Simulation summary

r2SCAN gives V_Ga^{×} in gallium monoxide (GaO) [Imm2] a change of the net moment by a vacancy of 0.00 μB.

r2SCAN predicts that orthorhombic TiY2O5 [Pnma] has an electronic permittivity by r2SCAN of 4.13.

HSE06 gives BaIn4Se7 [Pmn21] a calculated least direct gap of 2.08 eV and a calculated band gap with spin-orbit coupling of 2.02 eV.

r2SCAN gives IrFeLaSi2 [I-4m2] an elongation of the equilibrium shape of 1, a flatness of the equilibrium shape of 1.275, a share of the equilibrium shape on its main form of face of 41 %, a mean surface energy of the equilibrium shape of 1.53 J/m², a formation energy of a 5 nm particle of -0.591 eV per atom and a sphericity of the equilibrium shape of 0.95.

r²SCANh gives InSc2S4 [C2/m] a calculated band gap of 2.63 eV.

G0W0 with spin-orbit coupling gives SrCaSi [Pnma] a calculated band gap of 1.00 eV.

r2SCAN gives the SnCd7Cu16Si8Se24S8(11-2) surface [Cm] a surface energy of 0.42 J/m2.

r2SCAN predicts that Ir2LaP [P6_222] has a calculated band gap of 0.00 eV.

r2SCAN gives Co14Pt [P42/mnm] a density of 9.95 g/cm³, an energy above competing phases of 106 meV/atom, a cohesive energy of 4.72 eV/atom and a states at Fermi level of 0.98 per eV per atom.

r2SCAN predicts that Mg3(PO4)2 [P-1] has a net moment of 0.00 μB/atom.

r²SCAN+U gives FeMg3O4 [Pm-3m] a largest atomic moment of 3.41 μB, a magnetisation of 0.00 T and a lead of parallel spins over the best other order of -87 meV per magnetic atom.

HSE06 gives DyAsO4 [I41/amd] (remark: 4f levels left out) a calculated band gap of 6.12 eV.

r2SCAN gives the (130) surface of Sc4TeS2 [Cmcm] a work function of 3.05 eV.

r2SCAN gives LiPd6Pb [P63/mmc] a density of 11.21 g/cm³, an energy above competing phases of 58 meV/atom, a cohesive energy of 3.87 eV/atom and a states at Fermi level of 0.87 per eV per atom.

r²SCAN+rVV10 predicts that Zn4PdLi [Cmcm] has a shear modulus of 38 GPa and a Young's modulus of 100 GPa.

r²SCAN+rVV10 gives GaGe2Bi [I-42d] a shear modulus of 32 GPa and a Young's modulus of 80 GPa.

r²SCAN+rVV10 predicts that orthorhombic dicalcium silicide has a shear modulus of 25 GPa and a Young's modulus of 61 GPa.

RPBE gives the Au2PdHf(001) surface [Pmmn] an adsorption energy of O by RPBE of -0.40 eV, an adsorption energy of OH by RPBE of -0.91 eV and an adsorption energy of O less that of OH by RPBE of 0.51 eV.

r2SCAN predicts that ReTiHf [P4/nmm] has a volume of 17.7 Å³/atom.

HSE06 gives wurtzite-stannite HgAg2GeS4 a volume of 23.4 Å³/atom.

HSEsol predicts that LiGe26Te27 [Fm-3m] has a net moment of 0.00 μB/atom.

HSE06 with spin-orbit coupling gives ordered InAs0.75P0.25 [Pmm2] an excess of the least direct gap over the band gap by HSE06 with spin-orbit coupling of 0.00 eV and a narrowing of HSE06's band gap by spin-orbit coupling of 0.10 eV.

HSE06 predicts that W2Zn2Li2O9 [P-3c1] has a calculated least direct gap of 4.37 eV, a calculated band gap with spin-orbit coupling of 4.32 eV, a density of 6.69 g/cm³ and an energy above competing phases of 46 meV/atom.

HSE06 predicts that sodium peroxide (Na2O2) [P-62m] has a calculated band gap of 3.99 eV.